Calculated properties

tetragonal GeO₂, point defect Y_Ge, -1 charge state, 1 × 10²⁰ defects per cm³, at 300 K within the relaxation time approximation, excluding scattering by free carriers / HSE06 (partly with r2SCAN force constants) + T-matrix and Boltzmann transport (remark: the same calculation in r2SCAN missed its lab check on dopants that give free carriers; the defect's scattering is probably a little low) / phonon frequency at 50% cumulative lattice thermal conductivity 3.7 THz / phonon mean-free-path threshold below which 50% of heat conduction occurs 63 nm
transformation of HCl plus SiF(OSiH₃)₃ into SiFCl(OSiH₃)₂ plus SiH₃(OH) under aqueous conditions, 1 molar in pure water, molecules treated as undissociated, explicit solvent omitted / ωB97M-V/SMD//B3LYP-D4 (remark: checked against only a few measurements) / reaction Gibbs energy ΔrG at 25 °C 21.9 kJ mol⁻¹ / Eel(products) − Eel(reactants) 23.7 kJ mol⁻¹
hydrogen-passivated Si(100)-2×1 surface with one hydrogen atom on each dimer atom, etch step (*O)(*Si)(*SiH)SiF + HF(g) + H2O(g) → (*Si)(*SiH)SiF2···*OH + H2O(g) (HF adding across the Si-O back bond, with H2O as the proton's relay; O inserted in one of its back bonds), cell area 1.18 nm² / transition-state theory on HSE06-D3(BJ)//r2SCAN+rVV10 (remark: r2SCAN+rVV10 missed its lab check on barriers; the products lie above the transition state) / common logarithm of the rate coefficient in s⁻¹ for crossing the barrier from the adsorbed state at 25 °C -1.2 / common logarithm of the rate coefficient in s⁻¹ for crossing the barrier from the adsorbed state at 250 °C 4.0 / common logarithm of the rate coefficient in s⁻¹ for crossing the barrier from the adsorbed state at 600 °C 6.7
L12 ZrRh3 in Pm-3m / DFT-r2SCAN (remark: not checked against measurements) / AFS (sum of spin-up and spin-down) 41.6 Å⁻² / ⟨vF⟩ 5.68 ×10⁵ m/s / density of states at the Fermi level 0.814 states/(eV atom)
wurtzite BeO, point defect B_Be, defects of charge +1, no scattering by free electrons or holes, mean over crystal directions / PBEsol (partly with r2SCAN force constants) + T-matrix and Boltzmann transport (remark: the same calculation in r2SCAN missed its lab check on dopants that give free carriers; the defect's scattering is probably a little low) / threshold defect concentration (10% decrease in lattice thermal conductivity κ_lat, 300 K) 2.5e+19 cm^-3 / threshold defect concentration (50% decrease in lattice thermal conductivity κ_lat, 300 K) 4.6e+20 cm^-3
first intermediate in the aqueous cleavage of the Si-N bond of Si(NH2)2F-NHSiH3 (a cluster model of silicon nitride) by acetic acid, 3 further explicit waters, etchant at 1 mol/L, associative path; at this point: adduct / B3LYP-D4/C-PCM / distance between the central Si and the leaving N 1.717 Å / new Si–O bond length 1.851 Å / angle between the newly bound group and the leaving group at the reaction center 90 °
first transition state in the aqueous cleavage of the Hf-O bond of HfF3-OSi(OH)3 (a cluster model of a silicate of Hf) by F⁻, 3 further explicit waters, etchant at 1 mol/L, a path on which the metal first binds the new group; at this point: Hf-F forms / B3LYP-D4/C-PCM / distance between the central Hf and the leaving O 2.031 Å / imaginary frequency magnitude 117 1/cm / Hf···F distance for the bond being formed 2.825 Å / angle between the forming bond and the leaving-group bond 77 °
reaction Ru(acac)(CO)* → Ru(acac)* + CO* on Ru/Si-terminated CsCl-type RuSi(110), acac: acetylacetonate / harmonic transition-state theory on r2SCAN+rVV10//rev-vdW-DF2 (remark: the same calculation in rev-vdW-DF2 missed its lab check on barriers) / base-10 logarithm of the forward reaction rate constant in s⁻¹ at 200 °C 2.8 / base-10 logarithm of the forward reaction rate constant in s⁻¹ at 300 °C 4.7 / base-10 logarithm of the forward reaction rate constant in s⁻¹ at 400 °C 6.1 / log10 of the site-normalized backward rate constant in s⁻¹ at unit coverages, 300 °C 8.4
SiO₂(101) (α-cristobalite, OSiMe3: 2.4 nm⁻², OH: 2.4 nm⁻²), C atom (in C5H2F6O2; bonded to 2 C and O) of reacted hexafluoroacetylacetone (enol) (turned into C6H5F6O2 (with CH3 from the slab, on Si)), 0.61 nm⁻² coverage / HSE06 ΔSCF on r2SCAN+rVV10 geometries (remark: not checked against measurements; one of several forms of this termination; other products may be lower) / C 1s core-level shift (CLS) with respect to the C atom of the free Hhfac molecule that is bonded to O and 2 C and lies 1.23, 1.43 and 1.54 Å from its heavy neighbours -2.82 eV
homogeneous gas-phase ligand metathesis SnCl₄ + SiH₃N(CH₃)₂ → Sn(N(CH₃)₂)Cl₃ + SiH₃Cl / PW6B95-D3(BJ)//ωB97X-D3(BJ) (remark: not checked against measurements) / H(TS) − H(separated reactants) at 298 K on the singlet (S = 0) surface 28.0 kJ mol⁻¹
beta-Si₃N₄ in No. 176, vacancy-mediated sulfur diffusion on the nitrogen sublattice, path: the lowest for long-range travel, charge +2 / DFT-PBEsol (remark: a rival form or path lies close; not checked against measurements) / ΔVm (> 0 if the migration barrier rises under compression) 2.8 Å^3 / dE_m/dε for in-plane biaxial strain, (001) plane (ε > 0 in tension) -221 meV/% / minimum strain derivative of the migration barrier over orientations, uniaxial stress along [100] (tensile strain positive) -248 meV/% / highest change in migration barrier per unit tensile strain over all orientations, uniaxial stress along [100] 146 meV/%
baddeleyite-type HfO₂, point defect N_O, most stable configuration of each charge state / DD-r2SCAN (remark: not checked against measurements) / ΔV_rel (q = +4, EF = EV) 7.9 Å^3 / relaxation volume ΔV_rel of the +4 charge state, Fermi energy at the conduction band edge 12.9 Å^3